Computed values

HSE06 ΔSCF on r²SCAN+rVV10 geometries predicts that a surface Si atom (bonded to 3 Si, and to Cl of the adsorbate; 1.5 Å below the adsorbate-free surface's top heavy atom) beside reacted ZrCl4 (split into Cl3FZr (with F from the slab, on F) and Cl (on Si)) on Si(100)-(2×1), with one F on each dimer atom (coverage 0.85 per nm²) (remark: its lab check passed, but had no case like this; other products may be lower) has a binding energy Eb of the silicon 2p3/2 level with respect to the vacuum level of the surface without adsorbates (calibrated to one measured line) of 106.55 eV and a Si 2p3/2 binding energy shift relative to the substrate peak of 0.83 eV.
r²SCAN ΔSCF on r²SCAN+rVV10 geometries predicts that a surface Si atom (bonded to 4 O, and to N of the adsorbate; 1.4 Å below the adsorbate-free surface's top heavy atom) beside intact adsorbed Hf(NEtMe)4 on dried amorphous SiO2, with strained, exposed Si and 1.4 free OH per nm² (coverage 0.69 per nm²) (remark: its lab check passed, but had no case like this; one small patch, and a learned potential made the glass; the surface is metastable, as it has a lower form; at best metastable, as a reacted form is lower) has a binding energy Eb of the silicon 2p3/2 level with respect to the vacuum level of the surface without adsorbates (calibrated to one measured line) of 108.90 eV, a Si 2p3/2 binding energy shift relative to the substrate peak of 0.09 eV, a Si 2p3/2 initial-state shift vs. the substrate line of 0.62 eV and a Si 2p3/2 final-state shift vs. the substrate line of -0.53 eV.
r²SCAN ΔSCF on r²SCAN+rVV10 geometries gives a surface Si atom (bonded to 3 Co, and to N of the adsorbate; 0.1 Å above the adsorbate-free surface's top heavy atom; one of 2 alike) beside intact adsorbed HfCp(NMe2)3 on bare CoSi2(111) slab whose topmost trilayer is Si–Co–Si (coverage 0.91 per nm²) (remark: its lab check passed, but had no case like this) a Si 2p3/2 core-level binding energy relative to EF (calibrated against one experimental peak) of 99.37 eV, a Si 2p3/2 binding energy shift relative to the substrate peak of -0.02 eV, a Si 2p3/2 initial-state shift vs. the substrate line of -0.02 eV and a Si 2p3/2 final-state shift vs. the substrate line of 0.00 eV.